DFT results

Crystal & Symmetry & Case & Theory & Remark & γ_surf [J/m^2] \\
\hline
In2 O5 V1 & Cmcm, orthorhombic & (001) slab, 10.3 Å thin film & SevenNet-0 (machine-learned potential) & - & 0.56 \\
Co1 Mn1 Ni2 & I4/mmm, tetragonal & (100) slab, 5.2 Å thin film & MEAM (force field) & - & 1.89 \\
Na2LiCoH6 & Fm-3m & (110) surface, 9.9 Å film & hybrid DFT (HSE06) & - & 0.60 \\
C2 Sb1 Sn1 Zr4 & P6̄m2, hexagonal & (112̄0) slab, 6.7 Å thin film & PET-OMat-S (machine-learned potential) & - & 1.69 \\
Al2 Cu1 Ni3 & P4/mmm, tetragonal & (110) slab, 4.1 Å thin film & HISS & doubtful: it includes the strain energy of another functional's geometry & 1.80 \\
Fe1 Ga1 Rh1 Ru1 & F4̄3m, cubic & (110) slab, 8.4 Å thin film & DFT (LDA) & doubtful: it includes the strain energy of another functional's geometry & 2.44 \\
ThCr2Si2-type SrCo₂Si₂ & - & (100) slab, 7.8 Å thin film & mBEEF & doubtful: it includes the strain energy of another functional's geometry & 1.42 \\
N2 Sc1 Zr1 & R3̄m, rhombohedral & (112̄0) slab, 11.2 Å thin film & DFT (r2SCAN) & - & 2.98 \\
Al1 Rh2 Sc3 & P4/mmm, tetragonal & (101) slab, 12.3 Å thin film & DFT (PBEsol) & - & 1.99 \\
Ag1 Ba1 Bi1 Se3 & P2₁/m, monoclinic & (010) slab, 8.5 Å thin film & DFT (PBEsol) & - & 0.49 \\
AgCu3Ni2Sn2 & R-3m & (11-20) surface, 6.4 Å film & hybrid DFT (HSE06) & doubtful: it includes the strain energy of another functional's geometry & 1.11 \\
wolframite InTaO4 & P2/c & (001) surface, 7.8 Å film & MACE-MPA-0+D3(BJ) (machine-learned potential) & - & 1.56 \\
Cr1 I6 Tl1 V1 & P312, trigonal & (112̄0) slab, 3.5 Å thin film & DFT (LDA) & doubtful: it includes the strain energy of another functional's geometry & 0.30 \\
Co4Cu & R-3m & (0001) surface, 10.1 Å film & DFT (r2SCAN) & doubtful: it includes the strain energy of another functional's geometry & 2.22 \\
Pb3Sn3S2Se4 & P-3m1 & (10-10) surface, 7.3 Å film & DFT (PBEsol) & - & 0.37 \\
Cd3Se2Te & Imm2 & (010) surface, 19.8 Å film & DFT (PBEsol) & - & 0.34 \\
Ti2SnN & P63/mmc & (11-20) surface, 6.3 Å film & DFT (PBEsol) & - & 1.77 \\
Bi2 Ca1 Zn2 & P3̄m1, trigonal & (101̄1) slab, 7.0 Å thin film & hybrid DFT (HSE06) & doubtful: it includes the strain energy of another functional's geometry & 0.24 \\
Ni1 Se1 & P4₂/mnm, tetragonal & (100) slab, 9.6 Å thin film & DFT (r2SCAN) & - & 0.55 \\
Y3Cu4Si2 & C2/m & (001) surface, 7.7 Å film & HISS & doubtful: it includes the strain energy of another functional's geometry & 1.20 \\
In2S3 & Imm2 & (100) surface, 11.8 Å film & HISS & doubtful: it includes the strain energy of another functional's geometry & 0.40 \\
Cu1 Ga1 La1 Ni1 & R3m, rhombohedral & (112̄0) slab, 4.2 Å thin film & MS-B86bl & doubtful: it includes the strain energy of another functional's geometry & 1.23 \\
full-Heusler TiRu₂Si & - & (110) slab, 18.9 Å thin film & DFT (r2SCAN) & - & 2.69 \\
Co1 Ni3 & P6̄m2, hexagonal & (112̄0) slab, 4.9 Å thin film & HSEsol & doubtful: it includes the strain energy of another functional's geometry & 2.01 \\